First-principles data

[DFT (PBEsol)] BaMgSi(1 0 0) surface (P4/nmm), 6.9 Å film: γ_surf = 0.90 J/m^2
[MACE-MPA-0 (machine-learned potential)] moganite (silicon dioxide), (0 0 1)-oriented surface, 3.4 Å film: γ_surf = 0.87 J/m^2 [expt.: SiO2 (amorphous): mean surface energy = 0.26 J/m² (296 K, total surface energy, anhydrous, heat of solution)]
[PET-OMat-S (machine-learned potential)] HfTiSi2(0 1 0) surface (P21/m), 7.4 Å film: γ_surf = 1.84 J/m^2
[DFT (r2SCAN)] Pt4Pd(1 0 0) surface (C2/m), 12.0 Å film (remark: doubtful: it includes the strain energy of another functional's geometry): γ_surf = 1.96 J/m^2